{"formula": "(AsCl3)3(Cl2)", "sg": "Cm", "xc": "HSE06", "calculated least direct gap [eV]": 3.86, "calculated band gap with spin-orbit coupling [eV]": 3.83}
{"formula": "RbHgSbSe3", "sg": "No. 14", "xc": "r2SCAN+rVV10", "mean Bader charge (Rb) [e]": 0.82, "mean Bader charge (Hg) [e]": 0.33, "mean Bader charge (Sb) [e]": 1.01, "mean Bader charge (Se) [e]": -0.72}
{"formula": "HgTc2O8", "sg": "No. 164", "xc": "r2SCAN+rVV10", "volume [Å³/atom]": 14.9}
{"formula": "BaIrSnGe2", "sg": "No. 107", "xc": "r2SCAN", "shear modulus [GPa]": 43.7, "Young's modulus [GPa]": 112, "Poisson ratio": 0.29, "density [g/cm³]": 8.56, "hydrostatic bulk modulus [GPa]": 87.1, "universal anisotropy index": 0.03}
{"formula": "C19H15FO2", "sg": "No. 2", "xc": "r2SCAN+rVV10", "electrons per atom (filled shells, F 2p)": 5.3, "band centre from the valence band top (filled shells, F 2p) [eV]": -6.08}
{"formula": "La3Ag2Zn", "sg": "No. 123", "xc": "r2SCAN", "unscreened plasma energy of free electrons [eV]": 3.94, "least unscreened plasma energy over polarisations [eV]": 3.06, "lowest plasmon [eV]": 11.29, "plasmonic quality −ε1/ε2 at 633 nm": 0.32, "sunlight absorbed by an opaque piece [%]": 39, "daylight through a 10 nm film [%]": 30}
{"formula": "U2Co3Ge", "sg": "P63/mmc", "xc": "r2SCAN", "electrons per atom (filled shells, U 6d)": 3.1, "band centre from the Fermi level (filled shells, U 6d) [eV]": -2.92, "electrons per atom (filled shells, U 5f)": 2.9, "band centre from the Fermi level (filled shells, U 5f) [eV]": -1.13, "electrons per atom (filled shells, Co 3d)": 7.8, "band centre from the Fermi level (filled shells, Co 3d) [eV]": -1.96}
{"formula": "Y8CuAl2", "sg": "No. 12", "xc": "r2SCAN", "net magnetic moment [μB/atom]": 0.12}
{"formula": "BaLaPd10", "sg": "No. 47", "xc": "r2SCAN", "states at the Fermi level per eV per atom of its element (Ba 5d)": 0.18, "states at the Fermi level per eV per atom of its element (La 5d)": 0.22, "states at the Fermi level per eV per atom of its element (La 4f)": 0.031, "states at the Fermi level per eV per atom of its element (Pd 4d)": 1.00}
{"formula": "Gd5Bi3", "sg": "No. 193", "xc": "r2SCAN+rVV10", "volume [Å³/atom]": 29.7}
{"formula": "CaPdAuSi2", "sg": "No. 119", "xc": "r2SCAN", "plasma frequency [eV]": 5.36, "rms Fermi velocity [×10⁵ m/s]": 7.05, "resistivity times mean free path [×10⁻¹⁶ Ω m²]": 12.8, "lowest plasma frequency [eV]": 5.19, "highest plasma frequency [eV]": 5.67, "resistivity times mean free path along best axis [×10⁻¹⁶ Ω m²]": 11.4}
{"formula": "LaYRu2Zn", "sg": "No. 44", "xc": "r2SCAN", "field gradient Vzz (La) [×10²¹ V/m²]": 5.65, "field gradient's asymmetry (La)": 0.73, "quadrupole coupling size (La) [MHz]": 28.2, "highest NQR line (La) [MHz]": 5.69, "field gradient Vzz (Y) [×10²¹ V/m²]": 6.45, "field gradient's asymmetry (Y)": 0.87}